Simulation summary

r²SCAN+rVV10 run on Ge:Hf0.5Zr0.5O2 in the antipolar Pbca phase, 6.25 cation% Ge, clamped to the polar phase's (001) plane at -1% biaxial strain, in its own lowest orientation, one quasi-random Hf15Zr15Ge2O64 cell finished: average volume per cation = 32.83 Å³, σ_∥ (mean in-plane stress, tensile positive) = -0.9 GPa